DFT results

PoAlGaO4 in I-4m2 | PET-MAD-S 1.6 (machine-learned potential) (remark: without LO-TO splitting) | highest optical phonon frequency at Γ 820 cm⁻¹
CdIn4P4Se in R3m | optB86b-vdW | hole eff. mass (directional harmonic avg.) 0.093 m0
zinc-blende GaN in F-43m, +0.75% uniaxial strain along [111] | HSE06 | calculated Eg (direct) 2.946 eV [experiment: unstrained GaN (zincblende, F-43m): band gap = 3.3 eV (0 K)]
ordered Sc0.5In0.5WN3 in Pm, biaxial ε∥ = -2%, (100) plane | GGA-PBEsol | calculated Eg (direct) 1.475 eV